First-principles data

Si segregated to the Σ11 (332)[1-10] symmetric tilt GB in face-centred cubic Al, GB solute coverage = 0.89 atoms nm⁻² / PBEsol (remark: the same calculation in r2SCAN missed its lab check) / min. E$_{seg}$, E(most stable segregation site) − E(most stable site in bulk Al): -0.25 eV